First-principles data

When an Inᵢ center in ZB indium monophosphide (most stable geometry for each charge state) is calculated with DD-r2SCAN, the isotropic elastic dipole in charge state +2 with the Fermi level at the VBM (positive for lattice expansion) is 14.0 eV.

When a Bi_Ga center in zinc-blende gallium monoarsenide [F-43m] (most stable geometry for each charge state) is calculated with hybrid DFT (HSE06), the isotropic elastic dipole in charge state +2 with the Fermi level at the VBM (positive for lattice expansion) is 9.4 eV.

When a Ta_Nb center in bcc columbium is calculated with RPBE (remark: the same calculation in PBEsol missed its lab check), the elastic dipole P, with Pij = P δij (positive for expansion of the host) is 0.2 eV.

We ran DFT (r2SCAN) on a Ti_Ga center in zinc-blende gallium(III) antimonide (most stable geometry for each charge state) (remark: not checked against measurements) and found that its isotropic elastic dipole in charge state -1 with the Fermi level at the VBM (positive for lattice expansion) is 2.7 eV.